r2SCAN gives a Mg/BAs(001) Schottky junction an interface energy per unit area of -0.161 J m-2.
a dielectric-dependent hybrid + spin-orbit coupling gives the junction between β-(Al0.125Ga0.875)2O3 and β-(Al0.75Ga0.25)2O3 on β-(Al0.125Ga0.875)2O3(010) a CBO (β-(Al0.75Ga0.25)2O3 − β-(Al0.125Ga0.875)2O3) of 1.22 eV, a theoretical band gap of β-(Al0.125Ga0.875)2O3 of 5.31 eV and a theoretical band gap of β-(Al0.75Ga0.25)2O3 of 6.71 eV.
r2SCAN+rVV10 with HSE06 band edges gives ZrO₂(210) (Pca2₁)/AgCoO₂(0001) (P6₃/mmc) a VBO (ZrO₂ − AgCoO₂) of -2.93 eV and a CBO (ZrO₂ − AgCoO₂) of -0.226 eV.
r2SCAN+rVV10 predicts that V(110) on HfO2(110) (polar orthorhombic hafnia structure) has an interface spacing of 1.24 Å.
r2SCAN gives a N1 Ti4(201) slab (Cmmm) a surface energy per unit area of 2.09 J m-2.
r2SCAN+rVV10 with HSE06 band edges gives the Mo₀.₂₅W₀.₇₅Se₂/SnSb₂Te₄ vdW heterojunction a CBO (Mo₀.₂₅W₀.₇₅Se₂ − SnSb₂Te₄) of 0.797 eV.
r2SCAN+rVV10 gives MgS(100) (Fm3̄m) with an Ag(100) (Fm3̄m) overlayer a shortest interatomic distance across the interface of 2.68 Å and an interfacial dipole energy of 0.728 eV.
a dielectric-dependent hybrid + spin-orbit coupling predicts that the junction between BaZr₀.₅Ti₀.₅O₃ and BaZrO₃ on BaZrO₃(001) has a VBO (BaZr₀.₅Ti₀.₅O₃ − BaZrO₃) of 0.392 eV, a theoretical band gap of BaZr₀.₅Ti₀.₅O₃ of 3.89 eV and a theoretical band gap of BaZrO₃ of 5.16 eV.
r2SCAN+rVV10 with HSE06 band edges predicts that LaCuO₂(011̄2) (R3̄m)/InS(010) (Pnnm) has a VBO (LaCuO₂ − InS) of -0.312 eV and a CBO (LaCuO₂ − InS) of 1.62 eV.
r2SCAN+rVV10 with HSE06 band edges predicts that Ag₂SO₄(011) (Fddd)/Ge(110) (Fd3̄m) has a VBO (Ag₂SO₄ − Ge) of -2.18 eV and a CBO (Ag₂SO₄ − Ge) of 0.314 eV.
r2SCAN+rVV10 with HSE06 band edges predicts that HfSe₃(101) (P2₁/m)/Nb₂Se₉(001) (P1̄) has a VBO (HfSe₃ − Nb₂Se₉) of 0.519 eV and a CBO (HfSe₃ − Nb₂Se₉) of -0.142 eV.
r2SCAN with HSE06 band edges gives a C₄₉-TiSi₂/Si(111) Schottky junction a Schottky barrier to the conduction band of 0.467 eV and a Schottky barrier to the valence band of 0.652 eV.
r2SCAN+rVV10 predicts that AuSn₄(001) (Ccce) with a Zr₃AlN(001) (Cmcm) overlayer has an ideal work of separation (W_sep) of 2.45 J m-2, a shortest interatomic distance across the interface of 2.66 Å and a ΔΦ (Zr₃AlN relative to AuSn₄) of -0.441 eV.
r2SCAN gives Hf3 O8 Sn1 (P1) a bulk modulus B of 215 GPa.
r2SCAN+rVV10 with HSE06 band edges gives Al₂O₃(100) (C2/m)/CuGaTe₂(103) (I4̄2d) a VBO (Al₂O₃ − CuGaTe₂) of -3.13 eV and a CBO (Al₂O₃ − CuGaTe₂) of 2.31 eV.
HSE06 gives BaZnO2 (P3121) a theoretical minimum direct energy gap of 3.96 eV and a theoretical Eg^SOC of 3.94 eV.